{"formula": "CsMnC3N3", "sg": "Fm-3m", "case": "-2.25% uniaxial strain along [111], other dimensions held", "xc": "OFR2", "density of states within about 0.4 eV of the Fermi level [states/eV per atom]": 0.221, "spin polarisation near the Fermi level [%]": -97.56, "largest spin moment on one atom [μB]": 1.473}
{"formula": "Ti2TaMoGeSi", "sg": "Pm", "case": "+1.2% shear strain between [001] and [010]", "xc": "MS0", "density of states within about 0.4 eV of the Fermi level [states/eV per atom]": 0.640}
{"formula": "Co9B2Ge4", "sg": "I-42m", "case": "+1.5% uniaxial strain along [001]", "xc": "r2SCAN", "density of states within about 0.4 eV of the Fermi level [states/eV per atom]": 0.611, "spin polarisation near the Fermi level [%]": -31.14, "largest spin moment on one atom [μB]": 0.934, "energy relative to the unstrained cell [meV/atom]": 1.807, "uniaxial stress, positive in tension [GPa]": 3.325}
{"formula": "V3Te4", "sg": "R-3", "xc": "PBEsol", "density of states within about 0.4 eV of the Fermi level [states/eV per atom]": 0.948}
{"formula": "CoAg", "sg": "R-3m", "case": "no spin", "xc": "rSCAN", "density of states within about 0.4 eV of the Fermi level [states/eV per atom]": 1.970}
{"formula": "Ag5Al6", "sg": "Immm", "case": "on the lattice of Ir5Al6", "xc": "HSE06", "density of states within about 0.4 eV of the Fermi level [states/eV per atom]": 0.177}
{"formula": "BaY2Se3", "sg": "P-3m1", "case": "C2/m order", "xc": "r2SCAN", "density of states within about 0.4 eV of the Fermi level [states/eV per atom]": 0.430}
{"formula": "Ga2SbNAs2", "sg": "P3m1", "xc": "r2SCAN+D4", "density of states within about 0.4 eV of the Fermi level [states/eV per atom]": 0.270}
{"formula": "MnPd2Pt9", "sg": "P4/mmm", "xc": "PBEsol+SOC", "density of states within about 0.4 eV of the Fermi level [states/eV per atom]": 1.233, "largest spin moment on one atom [μB]": 3.667, "largest orbital moment on one atom, in size [μB]": 0.035}
{"formula": "Ti5Pb3", "sg": "P63/mcm", "case": "+2.4% uniaxial strain along [0001]", "xc": "r2SCAN", "density of states within about 0.4 eV of the Fermi level [states/eV per atom]": 0.984, "energy relative to the unstrained cell [meV/atom]": 5.890, "uniaxial stress, positive in tension [GPa]": 4.190}
{"formula": "alpha-ThSi2-type lanthanum disilicide", "xc": "rMS-RPBEl", "density of states within about 0.4 eV of the Fermi level [states/eV per atom]": 0.516}
{"formula": "Ga3B5N6Sb2", "sg": "Pm", "xc": "r2SCAN+rVV10", "density of states within about 0.4 eV of the Fermi level [states/eV per atom]": 0.095}
{"formula": "Ti2Ta2Ru2Co3Ni3", "sg": "R3m", "xc": "r2SCAN+rVV10", "density of states within about 0.4 eV of the Fermi level [states/eV per atom]": 1.257}
{"formula": "LaCuSb2O7Cl", "sg": "P4/mmm", "case": "at 6 GPa", "xc": "PBEsol+SOC", "remark": "doubtful: the average over energy may be far from the value at the Fermi level itself, and can even change the other way", "density of states within about 0.4 eV of the Fermi level [states/eV per atom]": 0.392}
{"formula": "SnGeSeTe", "sg": "R-3m", "case": "R-3m order with 12% unlike pairs", "xc": "r2SCAN", "density of states within about 0.4 eV of the Fermi level [states/eV per atom]": 0.096, "energy relative to the R-3m order with 25% unlike pairs [meV/atom]": 1.017}
{"formula": "LaFe4Al8", "sg": "I4/mmm", "case": "at 5 GPa", "xc": "MVS", "density of states within about 0.4 eV of the Fermi level [states/eV per atom]": 0.527, "spin polarisation near the Fermi level [%]": -45.72, "largest spin moment on one atom [μB]": 2.400}
{"formula": "Hf3TaS2Te5Se", "sg": "Pm", "case": "+3% biaxial strain in the (010) plane, other dimensions held", "xc": "MS-B86bl", "density of states within about 0.4 eV of the Fermi level [states/eV per atom]": 0.394}
{"formula": "Ti3Ru3IrPt2Sn3", "sg": "Imm2", "case": "+1.5% uniaxial strain along [100]", "xc": "r2SCAN", "remark": "doubtful: the average over energy may be far from the value at the Fermi level itself, and can even change the other way", "density of states within about 0.4 eV of the Fermi level [states/eV per atom]": 0.326}
{"formula": "SrMg6Zn4", "sg": "P-6m2", "xc": "r2SCAN", "density of states within about 0.4 eV of the Fermi level [states/eV per atom]": 0.359, "shear modulus (Hill average) [GPa]": 28.14, "Young's modulus (Hill average) [GPa]": 69.93, "elastic constant C11 [GPa]": 75.12, "elastic constant C12 [GPa]": 36.76, "elastic constant C13 [GPa]": 21.92}
{"formula": "Tl3Ga5C6", "sg": "Pm", "xc": "mTASK", "density of states within about 0.4 eV of the Fermi level [states/eV per atom]": 0.129}
{"formula": "Rh3Ni3Ru2Al8", "sg": "P4/mmm", "case": "+1% biaxial strain in the (001) plane", "xc": "PBEsol", "density of states within about 0.4 eV of the Fermi level [states/eV per atom]": 0.351, "energy relative to the unstrained cell [meV/atom]": 2.673, "mean in-plane stress, positive in tension [GPa]": 3.134}
{"formula": "VSn3Se8", "sg": "P-3m1", "xc": "PBEsol+SOC", "density of states within about 0.4 eV of the Fermi level [states/eV per atom]": 0.547, "largest spin moment on one atom [μB]": 1.226, "largest orbital moment on one atom, in size [μB]": 0.020}
{"formula": "Au6Sn2Bi3Sb", "sg": "Amm2", "case": "+0.8% uniaxial strain along [001]", "xc": "vdW-DF2", "density of states within about 0.4 eV of the Fermi level [states/eV per atom]": 0.426}
{"formula": "La5Cd2Sn", "sg": "I4/mcm", "case": "-3.6% biaxial strain in the (001) plane, other dimensions held", "xc": "mBEEF", "density of states within about 0.4 eV of the Fermi level [states/eV per atom]": 1.163}
{"formula": "Nb2SnReSe8", "sg": "Cm", "case": "+2.25% uniaxial strain along [010]", "xc": "GAM", "density of states within about 0.4 eV of the Fermi level [states/eV per atom]": 0.417}
{"formula": "half-Heusler DyNiSb", "xc": "r2SCAN", "density of states within about 0.4 eV of the Fermi level [states/eV per atom]": 1.442, "spin polarisation near the Fermi level [%]": -92.49, "largest spin moment on one atom [μB]": 4.809}
{"formula": "W7Co6", "sg": "R-3m", "case": "-2.4% biaxial strain in the (10-10) plane", "xc": "PBEsol", "density of states within about 0.4 eV of the Fermi level [states/eV per atom]": 0.848, "energy relative to the unstrained cell [meV/atom]": 25.67, "mean in-plane stress, positive in tension [GPa]": -14.68}
{"formula": "Rh4CoNiAl6", "sg": "C2/m", "xc": "PBEsol", "density of states within about 0.4 eV of the Fermi level [states/eV per atom]": 0.449, "shear modulus (Hill average) [GPa]": 76.63, "Young's modulus (Hill average) [GPa]": 203.9, "Poisson's ratio (Hill average)": 0.331, "longitudinal speed of sound in a polycrystal [km/s]": 6.330, "transverse speed of sound in a polycrystal [km/s]": 3.184}
{"formula": "Fe2Pt3Pd7", "sg": "C2/m", "xc": "PBEsol+SOC", "density of states within about 0.4 eV of the Fermi level [states/eV per atom]": 1.055, "largest spin moment on one atom [μB]": 3.214, "largest orbital moment on one atom, in size [μB]": 0.071}
{"formula": "AgAu3O4", "sg": "P-1", "case": "P-1 order with 43% unlike pairs", "xc": "r2SCAN", "density of states within about 0.4 eV of the Fermi level [states/eV per atom]": 0.365, "energy relative to the P-1 order with 46% unlike pairs [meV/atom]": 3.391}
{"formula": "BaLuP2O8", "sg": "P-3m1", "case": "at 2 GPa", "xc": "PBEsol", "density of states within about 0.4 eV of the Fermi level [states/eV per atom]": 0.746}
{"formula": "Ru2Ir9Co", "sg": "P4/mmm", "case": "+2.4% biaxial strain in the (001) plane", "xc": "r2SCAN", "density of states within about 0.4 eV of the Fermi level [states/eV per atom]": 0.900, "spin polarisation near the Fermi level [%]": -2.53}